{"formula": "tetragonal antiperovskite Li2HOCl", "case": "nanosheet, 2-layer slab", "xc": "r²SCAN+rVV10", "calculated band-gap energy [eV]": 0.73}